{"compound": "Cs2PSbYb2", "space_group": "P4mm", "method": "r²SCAN+rVV10", "mean atoms-in-molecules (AIM) basin volume for Cs [Å3]": 42.3, "mean atoms-in-molecules (AIM) basin volume for Yb [Å3]": 20.1, "mean atoms-in-molecules (AIM) basin volume for Sb [Å3]": 54.2, "mean atoms-in-molecules (AIM) basin volume for P [Å3]": 44.8}
{"compound": "Sc3IrGa5", "space_group": "Amm2", "method": "DFT-r2SCAN", "mean atoms-in-molecules (AIM) basin volume for Sc [Å3]": 11.8, "mean atoms-in-molecules (AIM) basin volume for Ir [Å3]": 23.9, "mean atoms-in-molecules (AIM) basin volume for Ga [Å3]": 19.5}
{"compound": "IrLa6Pt3", "space_group": "P2_1/c", "method": "DFT-r2SCAN", "mean atoms-in-molecules (AIM) basin volume for La [Å3]": 26.1, "mean atoms-in-molecules (AIM) basin volume for Ir [Å3]": 34.1, "mean atoms-in-molecules (AIM) basin volume for Pt [Å3]": 36.8}
{"compound": "CaMgIr4", "space_group": "F-43m", "method": "DFT-r2SCAN", "mean atoms-in-molecules (AIM) basin volume for Ca [Å3]": 11.7, "mean atoms-in-molecules (AIM) basin volume for Mg [Å3]": 6.1, "mean atoms-in-molecules (AIM) basin volume for Ir [Å3]": 21.2}
{"compound": "InS", "space_group": "P-6m2", "method": "r²SCAN+rVV10", "mean atoms-in-molecules (AIM) basin volume for In [Å3]": 22.8, "mean atoms-in-molecules (AIM) basin volume for S [Å3]": 29.9}
{"compound": "AlC3Hf4", "space_group": "P6_3/mmc", "method": "DFT-r2SCAN", "mean atoms-in-molecules (AIM) basin volume for Hf [Å3]": 12.6, "mean atoms-in-molecules (AIM) basin volume for Al [Å3]": 24.5, "mean atoms-in-molecules (AIM) basin volume for C [Å3]": 13.9}
{"compound": "Pb2S4Si", "space_group": "P2_1/c", "method": "DFT-r2SCAN", "mean atoms-in-molecules (AIM) basin volume for Pb [Å3]": 26.0, "mean atoms-in-molecules (AIM) basin volume for Si [Å3]": 5.5, "mean atoms-in-molecules (AIM) basin volume for S [Å3]": 30.9}
{"compound": "AlCoMnSi", "space_group": "Pmmm", "method": "DFT-r2SCAN", "mean atoms-in-molecules (AIM) basin volume for Mn [Å3]": 13.5, "mean atoms-in-molecules (AIM) basin volume for Co [Å3]": 14.1, "mean atoms-in-molecules (AIM) basin volume for Al [Å3]": 4.5, "mean atoms-in-molecules (AIM) basin volume for Si [Å3]": 12.3}
{"compound": "Cl6Hg3Se2Zr", "space_group": "P-3m1", "method": "r²SCAN+rVV10", "mean atoms-in-molecules (AIM) basin volume for Hg [Å3]": 24.0, "mean atoms-in-molecules (AIM) basin volume for Zr [Å3]": 11.7, "mean atoms-in-molecules (AIM) basin volume for Se [Å3]": 30.9, "mean atoms-in-molecules (AIM) basin volume for Cl [Å3]": 31.9}
{"compound": "C12H12Cl2GaN", "space_group": "P21", "method": "r²SCAN+rVV10", "mean atoms-in-molecules (AIM) basin volume for N [Å3]": 9.0, "mean atoms-in-molecules (AIM) basin volume for H [Å3]": 6.6, "mean atoms-in-molecules (AIM) basin volume for Ga [Å3]": 12.1, "mean atoms-in-molecules (AIM) basin volume for C [Å3]": 11.0, "mean atoms-in-molecules (AIM) basin volume for Cl [Å3]": 34.9}
{"compound": "Hf2SiZn", "space_group": "P2_1/m", "method": "DFT-r2SCAN", "mean atoms-in-molecules (AIM) basin volume for Hf [Å3]": 15.5, "mean atoms-in-molecules (AIM) basin volume for Zn [Å3]": 18.4, "mean atoms-in-molecules (AIM) basin volume for Si [Å3]": 21.2}
{"compound": "C2CaO6Sr", "space_group": "Pmc2_1", "method": "DFT-r2SCAN", "mean atoms-in-molecules (AIM) basin volume for Sr [Å3]": 16.0, "mean atoms-in-molecules (AIM) basin volume for Ca [Å3]": 11.9, "mean atoms-in-molecules (AIM) basin volume for C [Å3]": 3.4, "mean atoms-in-molecules (AIM) basin volume for O [Å3]": 14.7}
{"compound": "EuGdSe2", "space_group": "R-3m", "method": "r²SCAN+rVV10", "mean atoms-in-molecules (AIM) basin volume for Eu [Å3]": 20.1, "mean atoms-in-molecules (AIM) basin volume for Gd [Å3]": 18.4, "mean atoms-in-molecules (AIM) basin volume for Se [Å3]": 32.4}
{"compound": "AgHfRbSSeTe", "space_group": "P2_1/m", "method": "r²SCAN+rVV10", "mean atoms-in-molecules (AIM) basin volume for Rb [Å3]": 26.8, "mean atoms-in-molecules (AIM) basin volume for Ag [Å3]": 20.1, "mean atoms-in-molecules (AIM) basin volume for Hf [Å3]": 13.3, "mean atoms-in-molecules (AIM) basin volume for Te [Å3]": 39.2, "mean atoms-in-molecules (AIM) basin volume for Se [Å3]": 33.8, "mean atoms-in-molecules (AIM) basin volume for S [Å3]": 27.3}
{"compound": "KLiS3Th", "space_group": "Cmcm", "method": "r²SCAN+rVV10", "mean atoms-in-molecules (AIM) basin volume for K [Å3]": 21.7, "mean atoms-in-molecules (AIM) basin volume for Li [Å3]": 3.4, "mean atoms-in-molecules (AIM) basin volume for Th [Å3]": 21.0, "mean atoms-in-molecules (AIM) basin volume for S [Å3]": 35.1}
{"compound": "Al15Tb4Zr", "space_group": "R-3m", "method": "DFT-r2SCAN", "mean atoms-in-molecules (AIM) basin volume for Tb [Å3]": 17.4, "mean atoms-in-molecules (AIM) basin volume for Zr [Å3]": 17.3, "mean atoms-in-molecules (AIM) basin volume for Al [Å3]": 19.2}
{"compound": "Mg2NpRb3Se6", "space_group": "C2/m", "method": "r²SCAN+rVV10", "mean atoms-in-molecules (AIM) basin volume for Rb [Å3]": 27.5, "mean atoms-in-molecules (AIM) basin volume for Mg [Å3]": 6.4, "mean atoms-in-molecules (AIM) basin volume for Np [Å3]": 19.5, "mean atoms-in-molecules (AIM) basin volume for Se [Å3]": 37.1}
{"compound": "ILaO9V2", "space_group": "Pbcm", "method": "DFT-r2SCAN", "mean atoms-in-molecules (AIM) basin volume for La [Å3]": 17.8, "mean atoms-in-molecules (AIM) basin volume for V [Å3]": 7.2, "mean atoms-in-molecules (AIM) basin volume for I [Å3]": 15.3, "mean atoms-in-molecules (AIM) basin volume for O [Å3]": 15.7}
{"compound": "F3OV", "space_group": "Pca2_1", "method": "r²SCAN+rVV10", "mean atoms-in-molecules (AIM) basin volume for V [Å3]": 6.7, "mean atoms-in-molecules (AIM) basin volume for O [Å3]": 16.7, "mean atoms-in-molecules (AIM) basin volume for F [Å3]": 14.4}
{"compound": "BaSrTe3Zn", "space_group": "Pnma", "method": "r²SCAN+rVV10", "mean atoms-in-molecules (AIM) basin volume for Ba [Å3]": 29.0, "mean atoms-in-molecules (AIM) basin volume for Sr [Å3]": 20.9, "mean atoms-in-molecules (AIM) basin volume for Zn [Å3]": 16.3, "mean atoms-in-molecules (AIM) basin volume for Te [Å3]": 46.1}
{"compound": "CoO2", "space_group": "Pnnm", "method": "r²SCAN+U", "mean atoms-in-molecules (AIM) basin volume for Co [Å3]": 6.7, "mean atoms-in-molecules (AIM) basin volume for O [Å3]": 9.2}
{"compound": "parkerite-type Bi2Pd3Se2", "method": "DFT-r2SCAN", "mean atoms-in-molecules (AIM) basin volume for Pd [Å3]": 18.3, "mean atoms-in-molecules (AIM) basin volume for Bi [Å3]": 25.4, "mean atoms-in-molecules (AIM) basin volume for Se [Å3]": 25.1}
{"compound": "stage-2 lithiated graphite (C12Li)", "method": "r²SCAN+rVV10", "mean atoms-in-molecules (AIM) basin volume for Li [Å3]": 3.2, "mean atoms-in-molecules (AIM) basin volume for C [Å3]": 8.9}
{"compound": "InSc6Sn", "space_group": "P4/mmm", "method": "DFT-r2SCAN", "mean atoms-in-molecules (AIM) basin volume for Sc [Å3]": 17.2, "mean atoms-in-molecules (AIM) basin volume for In [Å3]": 40.2, "mean atoms-in-molecules (AIM) basin volume for Sn [Å3]": 41.0}
{"compound": "NiRh2Se4", "space_group": "C2/m", "method": "DFT-r2SCAN", "mean atoms-in-molecules (AIM) basin volume for Ni [Å3]": 11.1, "mean atoms-in-molecules (AIM) basin volume for Rh [Å3]": 15.3, "mean atoms-in-molecules (AIM) basin volume for Se [Å3]": 21.8}
{"compound": "Mg2MoRu", "space_group": "P4mm", "method": "DFT-r2SCAN", "mean atoms-in-molecules (AIM) basin volume for Mg [Å3]": 7.2, "mean atoms-in-molecules (AIM) basin volume for Mo [Å3]": 26.6, "mean atoms-in-molecules (AIM) basin volume for Ru [Å3]": 27.0}
{"compound": "GaZn16Zr2", "space_group": "R3m", "method": "DFT-r2SCAN", "mean atoms-in-molecules (AIM) basin volume for Zr [Å3]": 16.6, "mean atoms-in-molecules (AIM) basin volume for Zn [Å3]": 14.4, "mean atoms-in-molecules (AIM) basin volume for Ga [Å3]": 17.3}
{"compound": "BiSe2", "space_group": "C2/m", "method": "r²SCAN+rVV10", "mean atoms-in-molecules (AIM) basin volume for Bi [Å3]": 24.4, "mean atoms-in-molecules (AIM) basin volume for Se [Å3]": 29.7}
{"compound": "C12H17NS2", "space_group": "P2_1", "method": "r²SCAN+rVV10", "mean atoms-in-molecules (AIM) basin volume for C [Å3]": 9.3, "mean atoms-in-molecules (AIM) basin volume for H [Å3]": 6.3, "mean atoms-in-molecules (AIM) basin volume for N [Å3]": 13.5, "mean atoms-in-molecules (AIM) basin volume for S [Å3]": 26.7}
{"compound": "Ga7Ni5Y", "space_group": "Imm2", "method": "DFT-r2SCAN", "mean atoms-in-molecules (AIM) basin volume for Y [Å3]": 14.4, "mean atoms-in-molecules (AIM) basin volume for Ni [Å3]": 13.0, "mean atoms-in-molecules (AIM) basin volume for Ga [Å3]": 14.3}
{"compound": "CsCu3MnSe4", "space_group": "P2_1/m", "method": "DFT-r2SCAN", "mean atoms-in-molecules (AIM) basin volume for Cs [Å3]": 38.8, "mean atoms-in-molecules (AIM) basin volume for Cu [Å3]": 13.7, "mean atoms-in-molecules (AIM) basin volume for Mn [Å3]": 12.7, "mean atoms-in-molecules (AIM) basin volume for Se [Å3]": 32.0}
{"compound": "Ca2CuSi3", "space_group": "Fmmm", "method": "DFT-r2SCAN", "mean atoms-in-molecules (AIM) basin volume for Ca [Å3]": 14.0, "mean atoms-in-molecules (AIM) basin volume for Cu [Å3]": 19.8, "mean atoms-in-molecules (AIM) basin volume for Si [Å3]": 24.5}